Simulation summary

Calculations on Sc4InAlN6 (C2/m) with PET-OMat-S (machine-learned potential) (remark: without LO-TO splitting) yield a highest-frequency Γ mode without LO–TO splitting of 660 cm-1.
Calculations on a nanosheet of MoS2 (-1.2% in-plane biaxial strain) with non-SCC DFTB+LJ (tight binding) (remark: without LO-TO splitting) yield a highest-frequency Γ mode without LO–TO splitting of 737 cm-1.
With MACE-MPA-0 (machine-learned potential), we obtain for W2MoSi6 (C2/m, monoclinic) (+1% (010) biaxial strain, out-of-plane dimension fixed) (remark: without LO-TO splitting) a highest-frequency Γ mode without LO–TO splitting of 384 cm-1.
With PET-OMat-S (machine-learned potential), we obtain for open-framework Si (Si24) (-2.25% (001) biaxial strain, out-of-plane dimension fixed) (remark: without LO-TO splitting) a highest-frequency Γ mode without LO–TO splitting of 548 cm-1. In the lab, unstrained Si (Fd-3m) shows a highest zone-centre phonon of 520 cm⁻¹ (Raman scattering).
With DFT (PBE), we obtain for Sn3C5 (P-43m) (remark: without LO-TO splitting) a highest-frequency Γ mode without LO–TO splitting of 654 cm-1.
Calculations on HfTiN2 (P4/mmm) (+3% biaxial strain in the (001) plane, other dimensions held) with DFT (PBEsol) (remark: without LO-TO splitting) yield a highest-frequency Γ mode without LO–TO splitting of 561 cm-1.
Calculations on ordered Sn0.5Si0.5O2 (Cmmm, orthorhombic) with DFT (PBEsol) (remark: doubtful: two programs disagree under PBEsol; without LO-TO splitting) yield a highest-frequency Γ mode without LO–TO splitting of 826 cm-1.
Calculations on PbSrSn2O6 (Fm-3m, cubic) with MACE-MPA-0 (machine-learned potential) (remark: without LO-TO splitting) yield a highest-frequency Γ mode without LO–TO splitting of 737 cm-1.